crystal, symmetry, theory, theoretical band gap [eV]
B2Sb3N4P, #119, rMS-RPBEl, 0.00